[LAK on r²SCAN geometries] low-density a-InGaZnO₄ (ρ = 5.53 g/cm³), Ga atom (with a share of the trapped electrons; neighbours O at 1.88, 1.91 and 1.93 Å; nearest metal In at 2.62 Å; 3.0 Å from the defect) at interstitial H (charge -1; as a hydroxyl; nearest metals Ga at 2.6 Å, Ga at 2.7 Å, Zn at 2.8 Å, In at 2.9 Å and In at 3.0 Å) (remark: such values missed their lab check; a learned potential made the glass; metals trap two of the electrons, and in HSE06 such forms are almost never as stable as charge +1; includes a lasting rearrangement of the glass): ⁷¹Ga NMR quadrupolar coupling parameter C_Q = 26.1 MHz, asymmetry parameter of the nuclear quadrupole interaction = 0.35